crystal  space group  case  functional  remark  result
AgHgPS4  Pc, No. 7  Sb atom occupying a S lattice site (site 1 of 4), site fraction 1/16  r²SCAN  -  lattice constant a 6.338 Å; lattice constant b 6.661 Å; lattice constant c 9.834 Å; mean separation between the doped site and its nearest neighbour (NN) 2.532 Å; per-atom volume change ΔV/V0 3.619 %
O3-sodium titanium disulfide  R-3m, No. 166  (11-20) face, thickness t = 13.9 Å  r²SCAN  -  average nearest-neighbour interatomic distance 2.494 Å; slab thickness between the outermost nuclei 12.78 Å; minimum interatomic distance 2.307 Å
Ti4C3Bi  P63/mmc  Hf substituting for Ti (6-fold site), 3.12% Hf  r²SCAN  -  DOS near EF (about ±0.4 eV) 0.474 states/eV per atom
Al2CoCu  Fm-3m, No. 225  Zn atom occupying a Cu lattice site, site fraction 1/8  SevenNet-l3i5 (machine-learned potential)  -  energy of substitution 0.64 eV
Pb5S4Te  Immm, No. 71  (001) face, thickness t = 10.6 Å  r²SCAN  -  surface energy σ 0.48 J m-2
ScIrGa2  Cmcm  (110) surface, 7.7 Å film  HSE06  -  vacuum work function 3.53 eV
AsSn2Te  P-3m1, No. 164  Cl atom occupying a Te lattice site (site 2 of 2), site fraction 1/9  r²SCAN  -  lattice constant a 4.209 Å; lattice constant c 21.86 Å; mean distance between the dopant and its 6 nearest neighbours 3.205 Å; per-atom volume change ΔV/V0 0.849 %
AgCo  P-3m1, No. 164  -  OFR2  doubtful: it includes the strain energy of another functional's geometry  heat of formation 0.36 eV/atom